Simulation summary

When interstitial La in La2O2Te [I4/mmm] (in the growth that favours it most) is calculated with r²SCAN with HSE06 band edges (remark: further charges may be stable), the defect formation energy ΔHD,q (q = +3, EF = EV) is 0.47 eV.
We ran r²SCAN with HSE06 band edges on Pt vacancy in Ba3ZnPtO6 [R-3c] (in the growth that favours it most) (remark: further charges may be stable) and found that its defect formation energy ΔHD,q (q = +2, EF = EV) is 4.51 eV, its defect formation energy ΔHD,q (q = 0, EF = EV) is 5.10 eV, its defect formation energy ΔHD,q (q = -2, EF = EV) is 6.72 eV, its defect formation energy ΔHD,q (q = -3, EF = EV) is 7.42 eV and its defect formation energy ΔHD,q (q = -4, EF = EV) is 9.02 eV.
We ran r²SCAN+rVV10 with HSE06 band edges on Cl on S's site in Zr2SeS3 [C2/m] (site 4i at 0.37 0 0.05, in the growth that favours it most) and found that its defect formation energy ΔHD,q (q = +1, EF = EV) is -1.07 eV and its defect formation energy ΔHD,q (q = 0, EF = EV) is 0.26 eV.
We ran r²SCAN+rVV10 with HSE06 band edges on N on S's site in Rb3Pr3P4S16 [P-1] (site 2i at 0.45 0.1 0.38, in the growth that favours it most) (remark: further charges may be stable) and found that its defect formation energy ΔHD,q (q = +1, EF = EV) is 1.33 eV, its defect formation energy ΔHD,q (q = 0, EF = EV) is 2.29 eV and its defect formation energy ΔHD,q (q = -1, EF = EV) is 3.22 eV.
When the point defect F_S in monoclinic Ag2MgSiSe3S [Cm] (defect formation energy minimized over growth conditions) is calculated with r²SCAN with HSE06 band edges, the defect formation energy ΔHD,q (q = +1, EF = EV) is 0.75 eV and the defect formation energy ΔHD,q (q = -1, EF = EV) is 3.12 eV.
When the point defect O_i in wolframite-type GaTaO4 [P2/c] (defect formation energy minimized over growth conditions) is calculated with r²SCAN with HSE06 band edges, the defect formation energy ΔHD,q (q = +2, EF = EV) is 1.38 eV, the defect formation energy ΔHD,q (q = +1, EF = EV) is 2.26 eV, the defect formation energy ΔHD,q (q = 0, EF = EV) is 3.35 eV, the defect formation energy ΔHD,q (q = -1, EF = EV) is 6.56 eV and the defect formation energy ΔHD,q (q = -2, EF = EV) is 9.26 eV.
We ran r²SCAN with HSE06 band edges on the point defect H_i in orthorhombic Ca2BiVO6 [Cmc21] (defect formation energy minimized over growth conditions) (remark: further charges may be stable) and found that its defect formation energy ΔHD,q (q = +1, EF = EV) is -1.07 eV and its defect formation energy ΔHD,q (q = -1, EF = EV) is 4.70 eV.
When interstitial H in YSc3Se6 [P21/m] (in the growth that favours it most) is calculated with r²SCAN with HSE06 band edges, the defect formation energy ΔHD,q (q = +1, EF = EV) is 0.58 eV, the defect formation energy ΔHD,q (q = 0, EF = EV) is 1.72 eV and the defect formation energy ΔHD,q (q = -1, EF = EV) is 2.92 eV.
When the point defect Cr_Sn in orthorhombic MgSnAsP [I212121] (defect formation energy minimized over growth conditions) is calculated with r²SCAN+rVV10 with HSE06 band edges, the defect formation energy ΔHD,q (q = +2, EF = EV) is 2.33 eV, the defect formation energy ΔHD,q (q = +1, EF = EV) is 1.77 eV, the defect formation energy ΔHD,q (q = 0, EF = EV) is 1.88 eV, the defect formation energy ΔHD,q (q = -1, EF = EV) is 3.02 eV, the defect formation energy ΔHD,q (q = -2, EF = EV) is 4.81 eV and the defect formation energy ΔHD,q (q = -3, EF = EV) is 7.18 eV.
When Li on Sr's site in Sr5CaAl2O8F2 [Fmm2] (site 8d at 0.17 0 0.34, in the growth that favours it most) is calculated with r²SCAN with HSE06 band edges (remark: further charges may be stable), the defect formation energy ΔHD,q (q = +3, EF = EV) is 1.28 eV, the defect formation energy ΔHD,q (q = +1, EF = EV) is 1.40 eV, the defect formation energy ΔHD,q (q = 0, EF = EV) is 1.41 eV and the defect formation energy ΔHD,q (q = -1, EF = EV) is 2.57 eV.
We ran r²SCAN with HSE06 band edges on the point defect N_Se in orthorhombic BaCu2Se2 (Wyckoff 4c, x = 0.34, y = 0.25, z = 0.46, in the chemical potential limit that most favors the defect) (remark: further charges may be stable) and found that its defect formation energy ΔHD,q (q = -1, EF = EV) is 4.19 eV.
When the point defect V_Se in monoclinic Ag2InGaTe2Se2 [C2] (defect formation energy minimized over growth conditions) is calculated with r²SCAN+rVV10 with HSE06 band edges, the defect formation energy ΔHD,q (q = +2, EF = EV) is 1.17 eV, the defect formation energy ΔHD,q (q = +1, EF = EV) is 2.21 eV, the defect formation energy ΔHD,q (q = 0, EF = EV) is 1.70 eV, the defect formation energy ΔHD,q (q = -1, EF = EV) is 2.71 eV and the defect formation energy ΔHD,q (q = -2, EF = EV) is 3.92 eV.
We ran r²SCAN+rVV10 with HSE06 band edges on the point defect H_i in monoclinic InAsSe3 [C2/m] (defect formation energy minimized over growth conditions) and found that its defect formation energy ΔHD,q (q = +1, EF = EV) is 0.46 eV and its defect formation energy ΔHD,q (q = -1, EF = EV) is 1.66 eV.
We ran r²SCAN with HSE06 band edges on In on Ge's site in Ge7Si9 [Pm] (site 1a at 0.63 0 0.63, in the growth that favours it most) and found that its defect formation energy ΔHD,q (q = 0, EF = EV) is 1.30 eV and its defect formation energy ΔHD,q (q = -1, EF = EV) is 1.32 eV.
When the point defect V_Bi in rhombohedral BiZnO3 [R3] (3a site at x = 0, y = 0, z = 0.28, in equilibrium with the competing phases the host would decompose into) is calculated with r²SCAN with HSE06 band edges, the defect formation energy ΔHD,q (q = +3, EF = EV) is -3.52 eV.
When the point defect Ni_Ge in BGO (Bi4Ge3O12) (defect formation energy minimized over growth conditions) is calculated with r²SCAN with HSE06 band edges (remark: further charges may be stable), the defect formation energy ΔHD,q (q = +1, EF = EV) is 1.39 eV, the defect formation energy ΔHD,q (q = 0, EF = EV) is 2.10 eV, the defect formation energy ΔHD,q (q = -1, EF = EV) is 3.33 eV, the defect formation energy ΔHD,q (q = -2, EF = EV) is 5.89 eV, the defect formation energy ΔHD,q (q = -3, EF = EV) is 10.26 eV and the defect formation energy ΔHD,q (q = -4, EF = EV) is 14.93 eV.